Simulation summary

amorphous HfO$_{2}$ with 6.7 OH per nm², functionalized through O-H* + Ru(cymene)(chd) → O-Ru(cymene)(chd·H)*, chd = cyclohexadiene, reaction Ru(cymene)(chd·H)* + H2 → Ru(chd·H)(H2)* + cymene (with the co-reactant's H-H bond parted), 1.19 nm² cell by r2SCAN+rVV10 (remark: not checked against measurements; a structure isn't fully relaxed; one patch of a glass that a learned potential made) -> adsorbed-product state energy with respect to the isolated reactants 0.07 eV, ΔE$_{r}$ for non-interacting reactants going to non-interacting products 0.87 eV, E(separated products) − E(separated reactants), with the surface annealed 0.36 eV, product desorption energy 0.80 eV